Formula, Space group, Case, Method, Remark, Result
PtPdSi, I-4m2, "Au substituting for Pt, 1 in 8", DFT-PBEsol, -, electronic density of states near the Fermi level (within about 0.4 eV) 0.430 states/eV per atom
δ-AuSn, "P63/mmc, hexagonal", "bismuth substitutional on tin (Bi_{Sn}), 1-in-16 replacement", DFT-PBE, doubtful, electronic density of states near the Fermi level (within about 0.4 eV) 0.340 states/eV per atom
titanium vanadium oxide TiVO4, "P-421m, tetragonal", -, DFT-PBEsol, -, electronic density of states near the Fermi level (within about 0.4 eV) 0.395 states/eV per atom; spin polarization near the Fermi level 81.34 %; max. atomic spin moment ms 0.925 μ_B
C54 titanium disilicide, "Fddd, orthorhombic", "tin substitutional on silicon (Sn_{Si}), doped with 4.17% tin and biaxially strained by -3% in the (010) plane", DFT-PBE, -, electronic density of states near the Fermi level (within about 0.4 eV) 0.353 states/eV per atom
lanthanum ruthenium silicide LaRuSi, "P4/nmm, tetragonal", "germanium substitutional on silicon (Ge_{Si}), 1-in-8 replacement", r²SCAN+rVV10, -, electronic density of states near the Fermi level (within about 0.4 eV) 0.658 states/eV per atom
Ta-Nb-Ir compound Ta2NbIr, "Fm-3m, cubic", "palladium substitutional on iridium (Pd_{Ir}), Pd doping level: 12.5%", DFT-PBEsol, -, electronic density of states near the Fermi level (within about 0.4 eV) 0.589 states/eV per atom
MoTaSe2S2, P-6m2, "Sb substituting for Ta, 25% Sb", PBE+D3(BJ), "doubtful: the average over energy may be far from the value at the Fermi level itself, and can even change the other way", electronic density of states near the Fermi level (within about 0.4 eV) 0.306 states/eV per atom
Co-Ag-Al compound CoAgAl4, "R-3m, rhombohedral", -, DFT-PBE, -, electronic density of states near the Fermi level (within about 0.4 eV) 0.493 states/eV per atom